Q: What does DFT-HSE06 give for the Zn_Si–Sb_Si center in Si (elemental silicon) (charge 0, spin 1/2, about Cs symmetry, nucleus: Zn with 3 Si at 2.32 to 2.40 Å and 1 Sb at 2.57 Å, part of the defect, 2.39 Å from the atom with the most spin) (remark: probably depends on the cell's size)?
A: The quadrupole coupling eQVzz/h of ⁶⁷Zn is -27.6 MHz, the field-gradient asymmetry η is 0.07, the net spin on the atom (in its Voronoi cell) is 0.122 electrons, the net s spin on the atom (in its PAW sphere) is -0.003 electrons, the net p spin on the atom (in its PAW sphere) is 0.062 electrons and the net d spin on the atom (in its PAW sphere) is 0.008 electrons.

Task: estimate the DD-PBE0 on HSE06 geometries result for Cu on Zn's site next to a vacancy of Zn in wurtzite ZnO in P63mc (charge 0, spin 3/2, about C1 symmetry, nucleus: Zn with 4 O at 1.94 to 2.01 Å, 4.57 Å from the atom with the most spin) (remark: sensitive to the k-mesh).
Answer: quadrupole coupling eQVzz/h of ⁶⁷Zn 17.0 MHz and net spin on the atom (in its Voronoi cell) 0.006 electrons

Task: estimate the DFT-HSE06 result for Zn_In in InGaZnO4 (indium gallium zinc oxide) in P2/m, no. 10 (Ga and Zn ordered in rows, charge 0, spin 1/2, on the In site with 6 O at a mean 2.19 Å, about C2h symmetry, nucleus: Zn with 4 O at 1.97 to 2.00 Å, 2.0 Å from the atom with the most spin, mean of 4 alike).
Answer: quadrupole coupling eQVzz/h of ⁶⁷Zn 6.18 MHz, field-gradient asymmetry η 0.30, net spin on the atom (in its Voronoi cell) 0.006 electrons, net s spin on the atom (in its PAW sphere) -0.002 electrons and net d spin on the atom (in its PAW sphere) 0.009 electrons